First-principles data

[r²SCAN] LaCu2Sn [P63/mmc]: states at the Fermi level per eV per atom of its element (La 5d) = 1.66, states at the Fermi level per eV per atom of its element (La 4f) = 0.11, states at the Fermi level per eV per atom of its element (Cu 3d) = 0.17, states at the Fermi level per eV per atom of its element (Sn 5s) = 0.023, states at the Fermi level per eV per atom of its element (Sn 5p) = 0.73
[r2SCAN+rVV10] C13H14OS [P-1]: electron mass (at 4° from b) = 2.3 m_e, electron mass (at 11° from the normal to the bc plane) = 2.6 m_e, electron mass (at 16° from c) = 3.4 m_e
[r2SCAN+U] In2VO5 [Cmcm]: largest spin moment within a sphere = 0.79 μB
[r2SCAN+U] CeYAl2O6 (cerium yttrium aluminum oxide) [Imm2]: site moments (Ce) = 0.93 μB